DFT results

transition-state theory on optB88-vdW//r2SCAN+rVV10 gives the reaction O-H* + MoCp2H2 → O-MoH2(C5H5)* + CpH (MoCp2H2 = bis(cyclopentadienyl)dihydridomolybdenum) on amorphous Al2O3 surface bearing 7.2 OH groups per nm² (supercell area 1.11 nm², p_gas = 10 Pa) (remark: r2SCAN+rVV10 missed its lab check on sticking probabilities; one patch of a glass that a learned potential made; the slab has a lower form) an Ea(from adsorbed state, 250 °C) in the Arrhenius rate law of 1.44 eV, a log10 of the surface reaction rate constant relative to the adsorbed state, k in s⁻¹, T = 250 °C of -1.3, a log10 kr (reverse reaction, kr in s⁻¹) at 250 °C of 7.1 and a log10 of the fraction of impinging molecules that react at 250 °C of -7.7. transition-state theory on r2SCAN+rVV10 predicts that the reaction Ru(chd)(CO)3 → Ru(chd)(CO)2* + CO* (Ru(chd)(CO)3 = tricarbonyl(1,3-cyclohexadiene)ruthenium) at a full inhibitor layer of pyridine (bound by pyridine → C5H4N* + ½ H2; 4.5 per nm²), less one molecule per cell, on TiN (100), bare (supercell area 1.78 nm², p_gas = 10 Pa) (remark: not checked against measurements; with estimated vibrations) has an Ea(from adsorbed state, 250 °C) in the Arrhenius rate law of 1.55 eV, a log10 of the frequency factor for reaction of the adsorbed molecule in s⁻¹ at 250 °C of 11.3, a log10 of the surface reaction rate constant relative to the adsorbed state, k in s⁻¹, T = 250 °C of -3.6, a log10 kr (reverse reaction, kr in s⁻¹) at 250 °C of 3.7 and a log10 of the forward rate per site in s⁻¹ at 250 °C, ignoring the reverse reaction of -13.1. transition-state theory on optB88-vdW//r2SCAN+rVV10 predicts that the reaction Hf(NMe2)4 → C8H23HfN4* + H* (by C-H scission; Hf(NMe2)4 = tetrakis(dimethylamido)hafnium) at a full inhibitor layer of benzaldehyde (bound by benzaldehyde → C7H5O* + ½ H2; 2.5 per nm²) on clean Ru(0001) (supercell area 1.57 nm², p_gas = 10 Pa) (remark: not checked against measurements; the inhibitors move aside, over an unknown barrier; with estimated vibrations) has an Ea(from adsorbed state, 250 °C) in the Arrhenius rate law of 0.24 eV, a log10 of the surface reaction rate constant relative to the adsorbed state, k in s⁻¹, T = 250 °C of 6.3, a log10 kr (reverse reaction, kr in s⁻¹) at 250 °C of 6.4 and a log10 of the fraction of impinging molecules that react at 250 °C of -3.3. transition-state theory on optB88-vdW//r2SCAN+rVV10 gives the reaction MoCl5 → MoCl5* (between the inhibitors) at a full inhibitor layer of iodoethane (bound by EtI → C2H4* + I* + ½ H2; 2.7 per nm²) on clean W(110) (supercell area 1.48 nm², p_gas = 10 Pa) (remark: not checked against measurements; from a constrained structure, not a true saddle; the adsorbed precursor is ionized, so this holds only at about one per cell; the inhibitors move aside, over an unknown barrier; the top may be a constrained point on the way into the layer; with estimated vibrations) an Ea(from adsorbed state, 400 °C) in the Arrhenius rate law of 0.23 eV, a log10 of the surface reaction rate constant relative to the adsorbed state, k in s⁻¹, T = 400 °C of 10.4 and a log10 of the forward rate per site in s⁻¹ at 400 °C, ignoring the reverse reaction of 4.1. transition-state theory on HSE06-D3(BJ)//r2SCAN+rVV10 gives the reaction pyrrole → NC4H4* + H* (by N-H scission, opening one of the surface's Si-N bonds) on a-Si3N4 slab terminated by NH2 (4.3 nm⁻²) and NH (4.3 nm⁻²) (supercell area 1.16 nm², p_gas = 10 Pa) (remark: r2SCAN+rVV10 missed its lab check on sticking probabilities; a lower path may exist; its edge-sharing tetrahedra may be unusually reactive; one patch of a glass that a learned potential made; the slab has a lower form) an Ea(from adsorbed state, 250 °C) in the Arrhenius rate law of 1.47 eV, a log10 of the surface reaction rate constant relative to the adsorbed state, k in s⁻¹, T = 250 °C of -1.6, a log10 kr (reverse reaction, kr in s⁻¹) at 250 °C of 0.8 and a log10 of the forward rate per site in s⁻¹ at 250 °C, ignoring the reverse reaction of -6.1. transition-state theory on ωB97M-V//r2SCAN+rVV10 predicts that the reaction O-H* + Ru(dmpd)2 → O-Ru(dmpd)* + Hdmpd (Ru(dmpd)2 = bis(2,4-dimethylpentadienyl)ruthenium) at a full inhibitor layer of acetic acid (bound by AcOH + OH* → C2H3O2* + H2O; 0.7 per nm²) on methylated amorphous SiO2 (a model of SiOCH), with 2.8 Si-CH3 and 1.4 OH per nm² (1.45 nm² cell, gas at 10 Pa) (remark: not checked against measurements; a higher saddle may lie on the way; from a constrained structure, not a true saddle; one patch of a glass that a learned potential made; the slab may have a lower form; the true top may be higher; with estimated vibrations) has an Ea(from adsorbed state, 250 °C) in the Arrhenius rate law of 2.60 eV, a log10 of the surface reaction rate constant relative to the adsorbed state, k in s⁻¹, T = 250 °C of -10.7, a log10 kr (reverse reaction, kr in s⁻¹) at 250 °C of 11.5 and a log10 of the fraction of impinging molecules that react at 250 °C of -23.8. transition-state theory on optB88-vdW//r2SCAN+rVV10 predicts that the reaction [C4H9O3P]H* + Hf(NEtMe)4 → [C4H9O3P]Hf(NEtMe)3* + HNEtMe (Hf(NEtMe)4 = tetrakis(ethylmethylamido)hafnium) at a full inhibitor layer of butylphosphonic acid (bound by BuPO3H2 + OH* → PC4H10O3* + H2O; 3.3 per nm²), less one molecule per cell, on amorphous HfO2 surface bearing 6.7 OH groups per nm² (supercell area 1.19 nm², p_gas = 10 Pa) (remark: not checked against measurements; an unconfirmed saddle; one patch of a glass that a learned potential made; with estimated vibrations) has an Ea(from adsorbed state, 250 °C) in the Arrhenius rate law of 0.71 eV, a log10 of the surface reaction rate constant relative to the adsorbed state, k in s⁻¹, T = 250 °C of 4.3 and a log10 of the fraction of impinging molecules that react at 250 °C of -0.2. transition-state theory on r2SCAN+rVV10 gives the reaction Ru(EtCp)2 → C14H17Ru* + H* (by C-H scission; Ru(EtCp)2 = bis(ethylcyclopentadienyl)ruthenium) at a full inhibitor layer of acetic acid (bound by AcOH → C2H3O* + O* + ½ H2; 3.9 per nm²) on clean Mo(110) (supercell area 1.54 nm², p_gas = 10 Pa) (remark: not checked against measurements; with estimated vibrations) an Ea(from adsorbed state, 250 °C) in the Arrhenius rate law of 1.40 eV, a log10 of the frequency factor for reaction of the adsorbed molecule in s⁻¹ at 250 °C of 12.9, a log10 of the surface reaction rate constant relative to the adsorbed state, k in s⁻¹, T = 250 °C of -0.6, a log10 kr (reverse reaction, kr in s⁻¹) at 250 °C of 4.3 and a log10 of the fraction of impinging molecules that react at 250 °C of -10.0. transition-state theory on HSE06-D3(BJ)//r2SCAN+rVV10 predicts that the reaction [C6H6N]* + MoCl5 → Cl* + [C6H6N]MoCl4 at a full inhibitor layer of aniline (bound by aniline + OH* → C6H6N* + H2O; 2.7 per nm²), less one molecule per cell, on amorphous TiO2 surface bearing 4.1 OH groups per nm² (supercell area 1.46 nm², p_gas = 10 Pa) (remark: not checked against measurements; from a constrained structure, not a true saddle; one patch of a glass that a learned potential made; the products lie above the transition state; with estimated vibrations) has an Ea(from adsorbed state, 400 °C) in the Arrhenius rate law of 0.19 eV, a log10 of the surface reaction rate constant relative to the adsorbed state, k in s⁻¹, T = 400 °C of 11.8 and a log10 of the fraction of impinging molecules that react at 400 °C of 0.0. transition-state theory on optB88-vdW//r2SCAN+rVV10 gives the reaction C5H9O2* + H2 → tBuCOOH + H* at a full inhibitor layer of pivalic acid (bound by tBuCOOH → C5H9O2* + ½ H2; 3.4 per nm²) on clean Cu(111) (supercell area 1.48 nm², p_gas = 10 Pa) (remark: r2SCAN+rVV10 missed its lab check on layers' densities and losses) an Ea(from adsorbed state, 250 °C) in the Arrhenius rate law of 0.68 eV, a log10 of the surface reaction rate constant relative to the adsorbed state, k in s⁻¹, T = 250 °C of 5.3, a log10 kr (reverse reaction, kr in s⁻¹) at 250 °C of 8.8, an Arrhenius activation energy of the gaseous product's desorption step, 250 °C of 0.60 eV, a log10 of the desorption rate constant of the gaseous product in s⁻¹ at 250 °C of 12.1 and a log10 of the fraction of impinging molecules that react at 250 °C of -8.7. transition-state theory on r2SCAN+rVV10 predicts that the reaction [C6H5N]H* + MoO2Cl2 → [C6H5N]MoOCl2(OH)* at a full inhibitor layer of aniline (bound by aniline + OH* → C6H6N* + H2O; 3.9 per nm²) on amorphous Ta2O5 surface bearing 4.7 OH groups per nm² (supercell area 1.27 nm², p_gas = 10 Pa) (remark: not checked against measurements; one patch of a glass that a learned potential made; the slab has a lower form; with estimated vibrations) has an Ea(from adsorbed state, 400 °C) in the Arrhenius rate law of 1.19 eV, a log10 of the frequency factor for reaction of the adsorbed molecule in s⁻¹ at 400 °C of 10.8, a log10 of the surface reaction rate constant relative to the adsorbed state, k in s⁻¹, T = 400 °C of 1.9, a log10 kr (reverse reaction, kr in s⁻¹) at 400 °C of 10.0 and a log10 of the forward rate per site in s⁻¹ at 400 °C, ignoring the reverse reaction of -7.4. transition-state theory on r2SCAN+rVV10 gives the reaction Si-H* + BuSH → Si-SBu* + H2 (BuSH = butanethiol) on Si(110), with one H on each top Si atom (1.25 nm² cell, gas at 10 Pa) (remark: this method missed its lab check on sticking probabilities; with estimated vibrations) an Ea(from adsorbed state, 250 °C) in the Arrhenius rate law of 1.69 eV, a log10 of the frequency factor for reaction of the adsorbed molecule in s⁻¹ at 250 °C of 11.8, a log10 of the surface reaction rate constant relative to the adsorbed state, k in s⁻¹, T = 250 °C of -4.4, a log10 kr (reverse reaction, kr in s⁻¹) at 250 °C of -6.8 and a log10 of the fraction of impinging molecules that react at 250 °C of -18.3. transition-state theory on HSE06-D3(BJ)//r2SCAN+rVV10 gives the reaction Hacac → C5H7O2* + H* (Hacac = acetylacetone (enol)) on NH2/NH3-terminated AlN(0001), with NH2 on 3/4 and NH3 on 1/4 of the topmost Al atoms (supercell area 1.00 nm², p_gas = 10 Pa) (remark: r2SCAN+rVV10 missed its lab check on sticking probabilities; from a constrained structure, not a true saddle; the polar slab has an unscreened field; with estimated vibrations) an Ea(from adsorbed state, 250 °C) in the Arrhenius rate law of 0.63 eV, a log10 of the surface reaction rate constant relative to the adsorbed state, k in s⁻¹, T = 250 °C of 6.8, a log10 kr (reverse reaction, kr in s⁻¹) at 250 °C of 7.2 and a log10 of the forward rate per site in s⁻¹ at 250 °C, ignoring the reverse reaction of -1.1. transition-state theory on r2SCAN+rVV10 predicts that the reaction [C4H9S]* + Ru(tmm)(CO)3 → [C4H9S]Ru(tmm)(CO)2* + CO (Ru(tmm)(CO)3 = tricarbonyl(trimethylenemethane)ruthenium) at a full inhibitor layer of butanethiol (bound by BuSH + OH* → C4H9S* + H2O; 5.6 per nm²) on Cu2O(100) model of the Cu native oxide, with 5.6 bridging OH sites per nm² (supercell area 1.43 nm², p_gas = 10 Pa) (remark: not checked against measurements; from a constrained structure, not a true saddle; with estimated vibrations) has an Ea(from adsorbed state, 250 °C) in the Arrhenius rate law of 5.96 eV, a log10 of the frequency factor for reaction of the adsorbed molecule in s⁻¹ at 250 °C of 12.9, a log10 of the surface reaction rate constant relative to the adsorbed state, k in s⁻¹, T = 250 °C of -44.6 and a log10 of the fraction of impinging molecules that react at 250 °C of -59.5. transition-state theory on rev-vdW-DF2//r2SCAN+rVV10 predicts that the reaction [C6H6N]* + HfCl4 → Cl* + [C6H6N]HfCl3 at a full inhibitor layer of aniline (bound by aniline → C6H6N* + H*; 4.5 per nm²) on bare C54-TiSi2(001) (1.57 nm² cell, gas at 10 Pa) (remark: not checked against measurements; from a constrained structure, not a true saddle; the slab has a lower form; with estimated vibrations) has an Ea(from adsorbed state, 250 °C) in the Arrhenius rate law of 1.65 eV, a log10 of the surface reaction rate constant relative to the adsorbed state, k in s⁻¹, T = 250 °C of -2.8 and a log10 of the fraction of impinging molecules that react at 250 °C of -18.6. transition-state theory on rev-vdW-DF2//r2SCAN+rVV10 gives the reaction O-H* + MoO2Cl2 → O-MoO2Cl* + HCl on hydroxylated m-ZrO2(-111) with 4.5 × 10¹⁴ bridging OH/cm² (supercell area 1.33 nm², p_gas = 10 Pa) (remark: this method missed its lab check on sticking probabilities; a higher saddle may lie on the way; includes a rearrangement of the surface; the saddle covers only part of the step) an Ea(from adsorbed state, 250 °C) in the Arrhenius rate law of 0.51 eV and a log10 of the surface reaction rate constant relative to the adsorbed state, k in s⁻¹, T = 250 °C of 7.4.